Calculated properties

rutile titania, Ru at an interstitial site (Ru$_{i}$) by DD-RSH-CAM (remark: a lower state may be missing; this method missed its lab check on levels) → photoluminescence linewidth at room temperature for recombination of a valence-band hole with the defect in charge state +3 0.63 eV
4H-carborundum, substitutional Ca impurity at the Si site (CaSi), at the 2a Wyckoff position with 4 C nearest neighbours, average distance 1.88 Å by DD-RSH-CAM → photoluminescence linewidth at room temperature for recombination of a valence-band hole with the defect in charge state -2 0.41 eV